Computed values

1. YAG (yttrium aluminium garnet) [Ia-3d, #230]: revPBE+D3 (remark: of the electrons alone, at long wavelengths) refractive index 1.90, birefringence 0.000 [experiment: refractive index 1.823 (garnet, at 1064 nm)]
2. rocksalt europium monotelluride, using the HSE06-relaxed structure: r2SCAN with independent particles and HSE06's gap (remark: at long wavelengths) refractive index 2.58, birefringence 0.0795 [experiment: refractive index 2.7 (at 589 nm)]